Simulation summary

At the r2SCAN level, the Ti-Re-Ru-Al compound Ti2ReRu5Al4 (space group P-3m1) shows a computed E_gap of 0.00 eV.

According to r2SCAN, CsKCuPO4 (space group P212121) has a net magnetic moment μ of 0.00 μB per atom.